Simulation summary

amorphous HfO2 with 6.7×10¹⁴ OH/cm², reaction [C3H4F3S]* + HfCl4 → Cl* + [C3H4F3S]HfCl3 at a full inhibitor layer of CF3C2H4SH (bound by CF3C2H4SH + OH* → C3H4SF3* + H2O; 3.3 per nm²), less one molecule per cell,, 1.19 nm² of surface per supercell by r²SCAN+rVV10 (remark: not checked against measurements; in the adsorbed product the ligand only bridges to the surface; one patch of a glass that a learned potential made) => reaction energy (from the separated reactants to the adsorbed products) -0.71 eV
pristine TiN(100), reaction [C6H6N]* + WOCl4 → Cl* + [C6H6N]WOCl3 at a full inhibitor layer of aniline (bound by aniline → C6H6N* + ½ H2; 4.5 per nm²), 1.78 nm² of surface per supercell by r²SCAN+rVV10 (remark: not checked against measurements; in the adsorbed product the ligand only bridges to the surface; other bonds change too) => reaction energy (from the separated reactants to the adsorbed products) -0.63 eV
clean Cu(111), reaction Ru(C6H6)(chd) → Ru(chd)* + C6H6* (Ru(C6H6)(chd) = (benzene)(1,3-cyclohexadiene)ruthenium), 0.88 nm² of surface per supercell by optB88-vdW//r²SCAN+rVV10 (remark: not checked against measurements) => reaction energy (from the separated reactants to the adsorbed products) -0.66 eV
clean Ru(0001), reaction Ru(tmm)(CO)3 → Ru(tmm)(CO)2* + CO* (Ru(tmm)(CO)3 = tricarbonyl(trimethylenemethane)ruthenium) at a full inhibitor layer of (tert-butyl)(dimethylamino)dimethylsilane (bound by SiMe2(tBu)(NMe2) → SiC8H20N* + ½ H2; 1.9 per nm²), 1.57 nm² of surface per supercell by r²SCAN+rVV10 (remark: not checked against measurements; the inhibitors move aside, over an unknown barrier) => reaction energy (from the separated reactants to the adsorbed products) -2.20 eV
methylated amorphous SiO2 (a model of SiOCH), with 2.8 Si-CH3 and 1.4 OH per nm², carrying the product of O-H* + Ru(dmpd)2 → O-Ru(dmpd)* + Hdmpd, reaction Ru(dmpd)* + H2 → RuH* + Hdmpd, 1.45 nm² of surface per supercell by r²SCAN+rVV10 (remark: not checked against measurements; one patch of a glass that a learned potential made; the precursor's own reaction is doubtful; the slab may have a lower form) => reaction energy (from the separated reactants to the adsorbed products) -0.44 eV, reaction energy (from the separated reactants to the separated products) 3.08 eV, reaction energy (from the separated reactants to the separated products, with the surface annealed) 2.60 eV, desorption energy of the gaseous product 3.53 eV
amorphous MoO3 with 4.1 OH per nm² (a model of molybdenum's native oxide), carrying the product of O-H* + Ru(EtCp)(NC4H4) → O-Ru(EtCp)* + pyrrole, reaction Ru(EtCp)* + H2 → RuH(EtCp)* + H* (with that H on an atom that held the fragment), 1.46 nm² of surface per supercell by r²SCAN+rVV10 (remark: not checked against measurements; one patch of a glass that a learned potential made; the precursor's own reaction is doubtful) => reaction energy (from the separated reactants to the adsorbed products) -0.39 eV
bare W(110), reaction [C7H5O2]* + HfCl4 → Cl* + [C7H5O2]HfCl3* at a full inhibitor layer of benzoic acid (bound by PhCOOH → C7H5O2* + ½ H2; 2.0 per nm²), 1.48 nm² cell by optB88-vdW//r²SCAN+rVV10 (remark: not checked against measurements) => reaction energy (from the separated reactants to the adsorbed products) -0.57 eV